According to ωB97X-D3(BJ), the reactant complex for gas-phase abstraction from HfI4 by GeH3 to give HfI3 and GeH3I (doublet) has a Hf-I distance (bond that the reaction breaks) of 2.66 Å, a Hf-I Mayer bond order (bond that the reaction breaks) of 1.17, a Ge-I distance (bond that the reaction forms) of 3.47 Å and a Ge-I Mayer bond order (bond that the reaction forms) of 0.09.

According to ωB97X-D3(BJ), the ligand redistribution HfI4(g) + GeH4(g) → HfHI3(g) + GeH3I(g) has a Hf-I distance (reacting bond in the first reactant) of 2.64 Å, a Hf-I Mayer bond order (reacting bond in the first reactant) of 1.26, a Hirshfeld charge on the Hf in the first reactant of 0.39 e, a Ge-H distance (reacting bond in the second reactant) of 1.53 Å, a Ge-H Mayer bond order (reacting bond in the second reactant) of 0.96 and a Hirshfeld charge on the Ge in the second reactant of 0.24 e.

At the ωB97X-D3(BJ) level, the pre-reaction complex of the gas-phase ligand exchange HfH3I + BH3 → HfH4 + BH2I (singlet) shows a Hf-I distance (bond that the reaction breaks) of 2.66 Å, a Hf-I Mayer bond order (bond that the reaction breaks) of 1.19, a B-H distance (bond that the reaction breaks) of 1.26 Å, a B-H Mayer bond order (bond that the reaction breaks) of 0.64, a Hf-H distance (bond that the reaction forms) of 2.08 Å and a Hf-H Mayer bond order (bond that the reaction forms) of 0.33.

At the ωB97X-D3(BJ) level, the HfI4 + SiH2Cl2 → Hf(SiHCl2)I3 + HI silylation transition state in the gas phase (singlet path) shows a Hf-I distance (breaking bond) of 2.99 Å, a Hf-I Mayer bond order (breaking bond) of 0.49, a H-Si distance (breaking bond) of 2.27 Å, a H-Si Mayer bond order (breaking bond) of 0.08, a Hf-Si distance (forming bond) of 2.71 Å and a Hf-Si Mayer bond order (forming bond) of 0.69.